1. In₆Sn (C2/m, No. 12): DFT (PBE) (remark: doubtful: the k-mesh, or the interpolation on it, may be too coarse) average DOS within approximately ±0.2 eV of the Fermi level 0.437 states/eV per atom
2. YbSi (Cmcm), +3% biaxial strain in the (100) plane: DFT (PBE) (remark: doubtful) average DOS within approximately ±0.2 eV of the Fermi level 0.396 states/eV per atom, mean carrier speed at the Fermi energy 4.330 10⁵ m/s, E(ε) − E(0) 14.21 meV/atom